When LuPdGe in P6_3mc is calculated with DFT (PBEsol), the ρλ along the c-axis is 7.453 10⁻¹⁶ Ω m².

We ran DFT (PBEsol) on anti-CdI2-type Ta2C and found that its ρλ along the c-axis is 19.91 10⁻¹⁶ Ω m².

When LaCu2Si2 in I4/mmm is calculated with DFT (PBEsol), the ρλ along the c-axis is 13.22 10⁻¹⁶ Ω m².

We ran DFT (PBEsol) on Al2Ge in I4/mcm and found that its ρλ along the c-axis is 7.037 10⁻¹⁶ Ω m².